Compound, Space group, Theory, Remark, Lowest zone-center optical phonon frequency (negative if imaginary) [cm⁻¹]
CoMgO₂, P3m1, PET-OMat-S (machine-learned potential), not the ground state, 127.3
AlGaNa₂O₄, C2/m, SevenNet-l3i5 (machine-learned potential), -, 167.9